[r2SCAN+rVV10] a-SiO2 (4.1 OH/nm²), reaction C3H9Si* + H2 → C3H10Si + H* at a full inhibitor layer of hexamethyldisilazane (bound by SiMe3(NHSiMe3) + H* → SiC3H9* + SiC3H11N; 2.8 per nm²), 1.45 nm² cell (remark: one patch of a glass that a learned potential made; the slab has a lower form): Bader charge of the reacting O atom at the transition state = -1.55 e, Bader charge of the reacting Si atom at the transition state = 2.95 e
[r2SCAN+rVV10] a-Al2O3 (7.2 OH/nm²), reaction O-H* + Hf(MeCp)2Me(OMe) → O-Hf(MeCp)2(OMe)* + CH4 (Hf(MeCp)2Me(OMe) = methoxo(methyl)bis(methylcyclopentadienyl)hafnium), 2.22 nm² cell (remark: one patch of a glass that a learned potential made; the slab has a lower form): Bader charge of the reacting O atom at the transition state = -1.42 e, Bader charge of the reacting H atom at the transition state = 0.50 e, Bader charge of the reacting Hf atom at the transition state = 2.33 e, Bader charge of the reacting C atom at the transition state = -0.46 e
[r2SCAN+rVV10] a-HfO2 (6.7 OH/nm²), reaction O-H* + HfCp2Cl2 → O-Hf(C5H5)2Cl* + HCl (HfCp2Cl2 = dichlorobis(cyclopentadienyl)hafnium) at a full inhibitor layer of acetic acid (bound by AcOH + OH* → C2H3O2* + H2O; 6.7 per nm²), less one molecule per cell,, 1.19 nm² cell (remark: a surface atom is drawn up, over an unknown barrier; an unconfirmed saddle; one patch of a glass that a learned potential made): Bader charge of the reacting O atom at the transition state = -1.29 e, Bader charge of the reacting H atom at the transition state = 0.34 e, Bader charge of the reacting Hf atom at the transition state = 2.33 e, Bader charge of the reacting Cl atom at the transition state = -0.35 e
[r2SCAN+rVV10] a-TiO2 (4.1 OH/nm²), reaction O-H* + Ti(NMe2)4 → O-Ti(NMe2)3* + HNMe2 (Ti(NMe2)4 = tetrakis(dimethylamido)titanium) at a full inhibitor layer of butanethiol (bound by BuSH + OH* → C4H9S* + H2O; 2.7 per nm²), less one molecule per cell,, 1.46 nm² cell (remark: one patch of a glass that a learned potential made): Bader charge of the reacting O atom at the transition state = -1.24 e, Bader charge of the reacting H atom at the transition state = 0.59 e, Bader charge of the reacting Ti atom at the transition state = 2.06 e, Bader charge of the reacting N atom at the transition state = -1.24 e
[r2SCAN+rVV10] a-Si3N4 with 4.3 NH2/nm² and 4.3 NH/nm², reaction [C5HF6O2]* + Mo(CO)6 → [C5HF6O2]Mo(CO)5* + CO at a full inhibitor layer of hexafluoroacetylacetone (enol) (bound by Hhfac + NH2* → C5HO2F6* + NH3; 1.7 per nm²), 1.16 nm² cell (remark: one patch of a glass that a learned potential made; the slab has a lower form): Bader charge of the reacting O atom at the transition state = -1.15 e, Bader charge of the reacting Mo atom at the transition state = 1.45 e, Bader charge of the reacting C atom at the transition state = 1.13 e
[r2SCAN+rVV10] hydroxylated wurtzite ZnO(0001), with 5.6 bridging OH per nm², reaction O-H* + Hf(NMe2)4 → O-Hf(NMe2)3* + HNMe2 (Hf(NMe2)4 = tetrakis(dimethylamido)hafnium), 1.08 nm² cell (remark: crowded by its periodic images; the polar slab has an unscreened field): Bader charge of the reacting O atom at the transition state = -1.28 e, Bader charge of the reacting H atom at the transition state = 0.58 e, Bader charge of the reacting Hf atom at the transition state = 2.56 e, Bader charge of the reacting N atom at the transition state = -1.16 e